Computed values

| compound | theory | VBO (CdCl2 relative to SnO2) [eV] | CBO (CdCl2 relative to SnO2) [eV] |
|---|---|---|---|
| rhombohedral CdCl2 (0001)/tetragonal SnO2 (100) | r2SCAN+rVV10 with HSE06 band edges | 0.178 | 2.19 |